First-principles data

Crystal, Space group, Method, Result
tetragonal ErBi2O4Cl, "P4/mmm, No. 123", r2SCAN shifted to the HSE06 gap, refractive index at long wavelengths 2.21; electronic permittivity 4.91; refractive index at 589 nm 2.30; birefringence at long wavelengths 0.077; birefringence at 589 nm 0.069; onset of direct absorption at 1 per μm 2.93 eV
monoclinic Bi2MoO4(TeO3)2, "C2/c, No. 15", r2SCAN+rVV10 shifted to the HSE06 gap, refractive index at long wavelengths 2.33; electronic permittivity 5.43; refractive index at 589 nm 2.43; birefringence at long wavelengths 0.088; birefringence at 589 nm 0.105; Abbe number 17
tetragonal Na2TlTaO4, "I-42m, No. 121", r2SCAN shifted to the HSE06 gap, refractive index at long wavelengths 1.91; electronic permittivity 3.63; refractive index at 589 nm 1.96; birefringence at long wavelengths 0.008; birefringence at 589 nm 0.013; Abbe number 25
Ba3Nb2VO9, P-3m1, r2SCAN+U shifted to the HSE06 gap, refractive index at long wavelengths 2.58; electronic permittivity 6.66; refractive index at 589 nm 4.44; birefringence at long wavelengths 0.092; birefringence at 589 nm 1.754; onset of direct absorption at 1 per μm 1.81 eV
monoclinic ordered Rb0.2K0.8Cl, "C2/m, No. 12", r2SCAN+rVV10 shifted to the HSE06 gap, refractive index at long wavelengths 1.54; electronic permittivity 2.39; refractive index at 589 nm 1.56; birefringence at long wavelengths 0.000; birefringence at 589 nm 0.000; Abbe number 51
monoclinic AgScSeS, "Cm, No. 8", r2SCAN shifted to the HSE06 gap, refractive index at long wavelengths 2.86; electronic permittivity 8.16; refractive index at 589 nm 3.27; birefringence at long wavelengths 0.098; birefringence at 589 nm 0.195; onset of direct absorption at 1 per μm 2.48 eV
tetragonal AcPSe, "I4mm, No. 107", r2SCAN+rVV10 shifted to the HSE06 gap, refractive index at long wavelengths 2.90; electronic permittivity 8.42; refractive index at 589 nm 3.13; birefringence at long wavelengths 0.049; birefringence at 589 nm 0.141; onset of direct absorption at 1 per μm 0.76 eV
triclinic C10H18Cl3EuN2O5, "P-1, No. 2", r2SCAN+rVV10 shifted to the HSE06 gap, refractive index at long wavelengths 1.71; electronic permittivity 2.92; refractive index at 589 nm 1.80; birefringence at long wavelengths 0.221; birefringence at 589 nm 0.205; onset of direct absorption at 1 per μm 2.06 eV
rhombohedral ordered Ba0.5Ca0.5Te, "R-3m, No. 166", r2SCAN+rVV10 shifted to the HSE06 gap, refractive index at long wavelengths 2.39; electronic permittivity 5.71; refractive index at 589 nm 2.59; birefringence at long wavelengths 0.017; birefringence at 589 nm 0.032; onset of direct absorption at 1 per μm 2.94 eV
CaScNpO6, P-31c, r2SCAN shifted to the HSE06 gap, refractive index at long wavelengths 2.07; electronic permittivity 4.30; refractive index at 589 nm 2.15; birefringence at long wavelengths 0.182; birefringence at 589 nm 0.201; Abbe number 18
rhombohedral RbTl2LaCl6, "R3, No. 146", r2SCAN shifted to the HSE06 gap + spin-orbit coupling, refractive index at long wavelengths 1.77; electronic permittivity 3.13; refractive index at 589 nm 1.81; birefringence at long wavelengths 0.025; birefringence at 589 nm 0.028; Abbe number 29
triclinic NaMo3O4(PO4)3, "P-1, No. 2", r2SCAN+U shifted to the HSE06 gap, refractive index at long wavelengths 1.91; electronic permittivity 3.63; refractive index at 589 nm 1.98; birefringence at long wavelengths 0.159; birefringence at 589 nm 0.150; onset of direct absorption at 1 per μm 2.91 eV